DFT results

Compound; Symmetry; Case; Method; Remark; Calculated band gap [eV]; measured
triclinic C9H5N; P-1; +0.75% (001) biaxial strain; rVV10; -; 2.76; -
rhombohedral BaSrLa2N2O2; R3m; R3m-ordered, unlike-pair fraction 10%; PBEsol; -; 0.28; -
Ruddlesden-Popper Ba2ZrO4; I4/mmm; +4.5% [001]/[100] shear strain; PBEsol; -; 3.01; -
Al5P2As3; Imm2; -; SCAN; -; 1.64; -
orthorhombic TaCu6Al5; Cmmm; +0.8% (001) biaxial strain; HSE06; -; 0.00; -
monoclinic BaSrHfS4; P2_1/m; -; PBEsol0; -; 4.06; -
VF3; Pm-3m; spins 90° spiral; HSE06; doubtful: the cells may be in different spin or electronic states, so their differences needn't come from the stated change; 2.39; -
triclinic Rb2Hg3Sn2S8; P-1; -; HSE06; doubtful: it relaxed to a cell whose proportions differ from the given one's by over 8%; 2.76; Rb2Hg3Sn2S8 (monoclinic): band gap 2.4 eV